Computed values

LC-ωPBE gives CsRbK2Cd4As4 (C2/m) (+2.4% uniaxial strain along [001]) a calculated band gap of 5.25 eV.
PET-MAD-S 1.6 (machine-learned potential) predicts that Zn6SSeTe4 (P3m1) has an elastic constant C44 of 22.66 GPa, a Poisson's ratio (Hill average) of 0.285, a longitudinal speed of sound in a polycrystal of 4.031 km/s, a transverse speed of sound in a polycrystal of 2.209 km/s and an elastic Debye temperature of 247.4 K.
TASK gives ordered Hg₀.₆Zn₀.₄Te (I-4m2, tetragonal) a calculated smallest direct gap of 0.604 eV.
MACE-MPA-0 (machine-learned potential) predicts that Zn₃LaAl₈ (P3m1, trigonal) has a volume of 19.1 Å³ per atom.
PET-OMat-S (machine-learned potential) predicts that SrPtTe (I4₁md, tetragonal) has a volume of 27.5 Å³ per atom.
DFT-r2SCAN predicts that BaMg₂N₂ (P-3m1, trigonal) (pressure: 12 GPa) has a lattice constant a of 3.535 Å, a lattice constant c of 6.523 Å, a density of 5.033 g/cm³, a mean distance to the nearest neighbour of 2.249 Å, a shortest distance from Mg to its first shell of neighbours of 2.111 Å and a longest distance from Mg to its first shell of neighbours of 2.155 Å.
DFT-PBEsol gives BiAlS₃ (P2₁/m, monoclinic) a mean electron mass of 0.38 electron masses.
DFT-r2SCAN predicts that NiAgIn₄ (P4/mmm, tetragonal) has a resistivity at 300 K of 7.7 μΩ cm.
DFT-r2SCAN gives BaAl2Si2O8 (P-3) a lowest optical phonon at the zone centre (negative if imaginary) of 85.27 cm⁻¹.
vdW-DF2 gives K₂MgGeSe₄ (I-42m, tetragonal) an energy of formation of -1.10 eV per atom.
MACE-MPA-0 (machine-learned potential) gives SrOsRuO₆ (P312, trigonal) (remark: without LO-TO splitting) a top optical phonon of 584 cm⁻¹.
vdW-DF-cx predicts that B₂NP (I-42d, tetragonal) (-1% strain applied along the [100] axis) has a volume of 8.6 Å³ per atom.
SevenNet-l3i5 (machine-learned potential) predicts that LiSiNO (R3m, rhombohedral) has an energy of formation of -1.77 eV per atom.
DFT-r2SCAN gives ZnRhF6 (R-3) (+1.6% biaxial strain in the (0001) plane) a net moment of 0.12 μB per atom.
DFT-r2SCAN gives BaZn₂Sn (R-3m, rhombohedral) a resistivity times mean free path, ρλ (along c) of 17.56 10⁻¹⁶ Ω m².
DFT-PBEsol predicts that Hf4NbWAl6 (C2/m) has a bulk modulus of 133 GPa.